DFT results

tetragonal Ti4WIr3 (I4/mmm) by r²SCAN → formation energy per atom -0.8 eV/atom
trigonal Y5N4 (P-3m1) by r²SCAN (remark: the magnetic order is undecided) → magnetic moment 0.1 μ_B/atom
Ba2ZnWO6 (Fm-3m) by r²SCAN → D_calc 7.67 g/cc, decomposition energy (negative if stable) -17 meV/atom, cohesive energy Ec 5.76 eV/atom
monoclinic Cu2MgSiSe2S2 (C2) by ensemble Monte Carlo (on r2SCAN's valleys corrected by HSE06) → drop in electron drift velocity from its peak to its value at twice the peak field 30 %, peak electron drift velocity 1.52 10⁷ cm/s, electric field to reach 90% of the maximum electron drift velocity 32 kV/cm, electron drift mobility in the field direction from Monte Carlo simulation 690 cm2/V·s, threshold field Eth for peak electron velocity 47 kV/cm, average carrier energy for electrons under a 100 kV/cm applied field 0.368 eV
CdZn2Te3 (Cc) by r²SCAN → r2SCAN-BTE κl ∥ a at room temperature 6.18 W m-1 K-1, phonon thermal conductivity along b at room temperature from r²SCAN Boltzmann transport calculations 5.60 W m-1 K-1, lattice thermal conductivity along the c axis at room temperature (BTE, r2SCAN) 5.98 W m-1 K-1, phonon mean free path at 50% cumulative lattice thermal conductivity at room temperature (BTE, r2SCAN) 171.4 nm, average LTC at room temperature excluding isotope scattering, from r2SCAN Boltzmann transport calculations 6.05 W m-1 K-1, r2SCAN BTE 4ph share of heat-carrying phonon scattering at room temperature 16.7 %
tetragonal Cr3B2 (P4/mbm) by r²SCAN → formation energy per atom -0.3 eV/atom
orthorhombic Ca2NiRhSn2 (Pmc21) by r²SCAN → D_calc 6.21 g/cc, decomposition energy (negative if stable) 13 meV/atom, cohesive energy Ec 4.08 eV/atom, electronic density of states at the Fermi level N(EF) 0.49 per eV per atom
Ca2Co12P7 (P-6) by r2SCAN+DMFT at 600 K with a fixed double counting → relative change in resistivity for a tenfold reduction in the assumed scattering rate 44 %, κe(600 K) from paramagnetic DMFT 6.7 W m-1 K-1